First-principles data

## Sc2Mn2Ga2C [C2/m, monoclinic], (100) surface, slab thickness = 13.0 Å
r2SCAN results
remark: doubtful: the cells may be in different spin or electronic states, so their differences needn't come from the stated change
surface energy: 1.05 J m⁻²

## BaGdS2 [C2/m, monoclinic]
HSE06 results
computed VBM–CBM gap: 0.00 eV

## HfTi4C5 [C2/m, monoclinic]
PET-OMat-S (machine-learned potential) results
mean atomic volume: 10.7 A^3/atom

## BaPbCa2Te4 [P4/mmm]
PBEsol results
alloy formation enthalpy from the P4/mmm parent compounds BaCaTe2 and PbCaTe2: 18.66 meV atom⁻¹

## GaAl4P2Sb3 [Cm, monoclinic]
PBEsol results
mean atomic volume: 25.2 A^3/atom

## FeNiB [Pmma, orthorhombic], neutral Fe vacancy defect (VFe) (11-fold site), 36-atom cell, chemical potentials of the pure elements
HSE06 results
remark: doubtful: it includes the strain energy of another functional's geometry
defect formation enthalpy ΔHf: 1.43 eV

## Ca5NbN4F2 [Amm2, orthorhombic], neutral F vacancy defect (VF), 36-atom cell, chemical potentials of the pure elements
r²SCAN+SOC results
remark: doubtful: it includes the strain energy of another functional's geometry
defect formation enthalpy ΔHf: 5.58 eV

## RhCo3 [Pm-3m, cubic], (311) surface, slab thickness = 4.3 Å
BLYP results
magnetic moment per atom: 1.61 μB/atom

## RuNiSi, (001)-oriented slab, ca. 10 Å thick, in the ordered crystal's own setting, outermost Ni sites occupied by Co
HISS results
remark: doubtful
E_vac − EF: 4.53 eV

## Ru2IrCuAl2 [P4/mmm, tetragonal], Ru-site Mo (MoRu), 1 of 8 replaced
PBEsol results
remark: doubtful
energy of substitution: 0.32 eV

## LaGaN2 [P3121, trigonal]
PBEsol results
E_f: -1.02 eV/atom

## Ti5NiGa4 [P4/mmm, tetragonal], (101) surface, slab thickness = 11.0 Å
optB88-vdW results
remark: doubtful: it includes the strain energy of another functional's geometry
surface energy: 2.14 J m⁻²

## AgCu5P [P4/mmm, tetragonal]
r2SCAN results
lattice parameter a: 3.869 angstrom
c lattice constant: 6.167 angstrom

## ScSbSeTe2, Se-site As (AsSe) in a sheet, 1 of 4 replaced
PBEsol results
energy of substitution: 1.58 eV

## imiterite Ag2HgS2, (100) surface, slab thickness = 11.6 Å
HSE06 results
VBM depth below vacuum: 6.19 eV

## Mg2Zn3SSe4 [Imm2, orthorhombic], (100) surface, slab thickness = 8.0 Å
r2SCAN results
VBM depth below vacuum: 6.15 eV

## Ba2Pd6SiAs [R-3m, rhombohedral]
r2SCAN results
density of states within about 0.4 eV of the Fermi energy: 0.344 states/eV per atom

## Ti3Ru2 [P4/mmm, tetragonal]
MACE-MPA-0 (machine-learned potential) results
lowest optical phonon frequency at Γ (imaginary shown as negative): 63.16 cm-1

## La2TiZnBiAsO2 [I212121, orthorhombic]
r²SCAN+D3(BJ) results
remark: doubtful: it includes the strain energy of another functional's geometry
alloy formation enthalpy from the P-4m2 parent compounds La2TiZnAs2O2 and La2TiZnBi2O2: 19.05 meV atom⁻¹

## SrLaCu2As2 [P-3m1, trigonal]
PBEsol results
density of states within about 0.4 eV of the Fermi energy: 0.356 states/eV per atom

## PtCu2Ag3 [Cm, monoclinic]
LDA results
remark: doubtful: it includes the strain energy of another functional's geometry
E_f: 0.07 eV/atom

## InGa2Sn [P4/nmm], neutral Sn vacancy, 32-atom cell, from the pure elements
PBEsol results
defect formation enthalpy ΔHf: 0.36 eV

## CaCo2As2 [P4/nmm, tetragonal]
HSE06 results
magnetic moment per atom: 0.39 μB/atom

## ScNb8 [I4/mmm, tetragonal]
PBEsol results
mean atomic volume: 18.0 A^3/atom